Simulation summary

At the GGA-PBEsol level, MgPb2SnSe2S2 (space group P21/m) (2 + 2 superlattice) shows a ΔH_f of -0.69 eV per atom.
At the r2SCAN meta-GGA level, AuIn (space group P63/mmc) shows a ΔH_f of -0.28 eV per atom. Measurements on AuIn (phase not stated) find a formation enthalpy of -10.8 kcal/mol, or -0.234 eV/atom (298.15 K).
According to BEEF-vdW, ordered Ba₀.₅Sr₀.₅O₂ (space group C2/m) (superlattice with a 1 + 1 repeat) has a ΔH_f of -2.00 eV per atom.
At the r2SCAN+D3(BJ) level, Ca2Pd2Ga (space group Fdd2) (remark: doubtful: it includes the strain energy of another functional's geometry) shows a ΔH_f of -0.78 eV per atom.
According to AM05, CoRuHfSc (space group P4mm) (remark: doubtful: it includes the strain energy of another functional's geometry) has a ΔH_f of -0.52 eV per atom.
According to HSE06 hybrid DFT, Al₂Rh (space group Fm3̄m) (remark: doubtful: it includes the strain energy of another functional's geometry) has a ΔH_f of -0.82 eV per atom.
At the HSE06 hybrid DFT level, SnPt₂GeO₂ (space group Pc) (superlattice with a 1 + 1 repeat) shows a ΔH_f of -0.76 eV per atom.
According to GGA-PBEsol, Ir₇CoFe₄ (space group Cmmm) (remark: not the ground state) has a ΔH_f of 0.00 eV per atom.
At the r2SCAN meta-GGA level, SnRh₂SiS₂ (space group P2₁) (superlattice with a 2 + 2 repeat) shows a ΔH_f of -0.56 eV per atom.
According to PET-OMat-S (machine-learned potential), Mo₂NbTaC₂ (space group P3m1) has a ΔH_f of -0.37 eV per atom.
According to GGA-PBEsol, molybdenum phosphide (space group P6₃/mmc) has a ΔH_f of -0.70 eV per atom.
According to r2SCAN meta-GGA, InZrHfMg (space group Pmmm) (superlattice with a 2 + 2 repeat) has a ΔH_f of -0.17 eV per atom.
According to GGA-PBEsol, Cu₆PtNiIrCo (space group Pm) (superlattice with a 1 + 1 repeat) has a ΔH_f of 0.01 eV per atom.
At the rVV10 level, Ac₂H₂ClFI₂ (space group R3m) (superlattice with a 1 + 1 repeat) shows a ΔH_f of -2.04 eV per atom.
According to GGA-PBEsol, VWBC (space group Pmn21) (1 + 1 superlattice) has a ΔH_f of -0.05 eV per atom.
At the HSE06 hybrid DFT level, chalcopyrite magnesium silicon arsenide (space group I4̄2d) shows a ΔH_f of -0.41 eV per atom.
At the r2SCAN meta-GGA level, Cu₃YAsP (space group P3̄m1) (superlattice with a 2 + 2 repeat) shows a ΔH_f of -0.61 eV per atom.
According to MS-PBEl, WC-type tantalum carbide (remark: doubtful: it includes the strain energy of another functional's geometry) has a ΔH_f of -0.15 eV per atom. When TaC (Fm-3m) is measured, the formation enthalpy is -146.4 kJ/mol (single crystal, 298 K).
According to r2SCAN meta-GGA, Sn₂GaY₂ (space group Immm) has a ΔH_f of -0.68 eV per atom.
At the BEEF-vdW level, ZnCdTi2O6 (space group R3) (1 + 1 superlattice) shows a ΔH_f of -2.34 eV per atom.
According to MS-PBEl, BaSrNi6 (space group R-3m) (2 + 2 superlattice) (remark: doubtful: it includes the strain energy of another functional's geometry) has a ΔH_f of 0.05 eV per atom.
According to r2SCAN meta-GGA, BaCaHg2Ge2 (space group P-3m1) (1 + 1 superlattice) has a ΔH_f of -0.58 eV per atom.
At the HSE06 hybrid DFT level, zinc selenide (space group P4₂/mnm) shows a ΔH_f of -0.82 eV per atom. When ZnSe (F-43m) is measured, the formation enthalpy is -163 kJ/mol.
According to HSE06 hybrid DFT, VMo2Si3C6 (space group P3m1) (remark: doubtful: it includes the strain energy of another functional's geometry) has a ΔH_f of 0.19 eV per atom.
According to RPA@r2SCAN, Cr₄NbHf (space group F4̄3m) has a ΔH_f of -0.11 eV per atom.
According to SevenNet-0 (machine-learned potential), BiAuSr (space group P6₃mc) (remark: doubtful) has a ΔH_f of -0.74 eV per atom.
According to PET-OMat-S (machine-learned potential), CoSrBaGe (space group Pm) (superlattice with a 2 + 2 repeat) has a ΔH_f of -0.22 eV per atom.
According to rev-vdW-DF2, CrMnS₄ (space group P3̄m1) (superlattice with a 2 + 2 repeat) has a ΔH_f of -0.73 eV per atom.
At the rev-vdW-DF2 level, Bi₂Se₂ICl (space group P3m1) (superlattice with a 1 + 1 repeat) shows a ΔH_f of -0.65 eV per atom.
According to GGA-PBEsol, PtRuMo₂Si₂ (space group P2₁/c) (superlattice with a 2 + 2 repeat) has a ΔH_f of -0.50 eV per atom.
At the LAK level, tantalum disilicide (space group I4/mmm) (remark: doubtful: it includes the strain energy of another functional's geometry) shows a ΔH_f of -0.28 eV per atom. Measurements on TaSi2 (P6222) find a formation enthalpy of -28 kcal/mol (298 K).
According to DFT-LDA, CoIrWMo (space group P4/mmm) (superlattice with a 1 + 1 repeat) (remark: doubtful: it includes the strain energy of another functional's geometry) has a ΔH_f of -0.14 eV per atom.